DFT results

We ran DFT-PBEsol on the (001) surface of MoCo2B4 (Immm) (12.3 Å film) and found that its work function is 5.15 eV.
We ran HSE06@PBE on cubic Ba₂AgSb (110) (No. 225) (film 14.8 angstroms in thickness) and found that its ionization energy is 3.08 eV.
We ran DFT (LDA) on monoclinic Li₃Mo₂AlO₆ (100) (No. 12) (film 13.5 angstroms in thickness) and found that its density of states within about 0.2 eV of the Fermi level is 0.248 states/eV per atom.
When the (11-20) surface of HfTiN2 (P-6m2) (4.5 Å film) is calculated with MACE-MPA-0 (machine-learned potential), the surface energy is 2.38 J/m2.